Ce12Re5C15 in P-62m, No. 189; DFT-r2SCAN; net spin moment μS from a spin-orbit calculation: 10.18 μB per formula unit
Ta4MoSe9S in R3m; r2SCAN+rVV10; net spin moment μS from a spin-orbit calculation: 2.37 μB per formula unit
Cs2PaNp3O12 in P-1, No. 2; DFT-r2SCAN; net spin moment μS from a spin-orbit calculation: 1.85 μB per formula unit
Sc5Bi2As2 in Cmce, No. 64; DFT-r2SCAN; net spin moment μS from a spin-orbit calculation: 2.63 μB per formula unit
La5Au2Sn in I4/mcm, No. 140; DFT-r2SCAN; net spin moment μS from a spin-orbit calculation: 1.05 μB per formula unit
La6AuIn5 in Immm, No. 71; DFT-r2SCAN; net spin moment μS from a spin-orbit calculation: 0.09 μB per formula unit
Tl2AuSn3S8 in R3m, No. 160; r2SCAN+rVV10; net spin moment μS from a spin-orbit calculation: 0.40 μB per formula unit
Ni14CuSn in Amm2; DFT-r2SCAN; net spin moment μS from a spin-orbit calculation: 8.82 μB per formula unit